wurtzite gallium mononitride, P_N-Li_Ga, charge -1, spin 1/2, about C3v symmetry, nucleus: N with 3 Ga at 1.89 to 1.90 Å and 1 Li at 1.96 Å, 3.1 Å from the atom with the most spin, mean of 3 alike; r²SCAN on HSE06 geometries; quadrupolar coupling constant C_Q for nitrogen-14 -1.78 MHz; site spin magnetisation (Voronoi-cell integration) 0.096 electrons
noncrystalline SiO2 surface with 4.1 OH per 100 Å², etch step (*O)2SiCl2 + HCl(g) + H2O(g) → (*O)SiCl3 + *OH + H2O(g) (HCl breaking the Si-O back bond, with H2O as the proton's relay; once the site has reacted with 1 HCl), reacting Si: initial d(Si-O) = 1.60, 1.61 Å, d(Si-Cl) = 2.02, 2.04 Å, 1.61 Å bond broken, 1.45 nm² supercell; RPBE//r²SCAN+rVV10 (remark: not checked against measurements; a proton is already shared or passed in the adsorbed state; one patch of a glass that a learned potential made; one site of one small amorphous model; the surface is metastable, as it has a lower form); total adsorption energy of the two co-adsorbed reactants (negative for exothermic adsorption) -0.38 eV